{"compound": "Ru5Nb3B2", "space_group": "P4/mbm", "system": "(110) face, outermost layer 2 Ru, subsurface Nb2Ru2B2", "method": "r2SCAN", "vacuum work function [eV]": 4.09}
{"compound": "Ge5Se6", "space_group": "C2/m", "system": "(131) surface, ending in Ge5Se6 over Ge5Se6", "method": "r2SCAN", "half the trace of the surface stress tensor (tensile positive) [N/m]": -0.2}
{"compound": "VS", "space_group": "P6_3/mmc", "system": "(21-30) face, outermost layer S, subsurface 2 V, S and S", "method": "r2SCAN", "surface energy [J/m²]": 1.44}
{"compound": "NiO2", "space_group": "P63mc", "system": "(0001) surface, ending in O over Ni", "method": "r2SCAN+U+rVV10", "γ_avg [J/m²]": 0.20, "cleavage energy Ecl [meV Å⁻²]": 25.4, "mean tensile surface stress averaged over in-plane directions [N/m]": 0.2}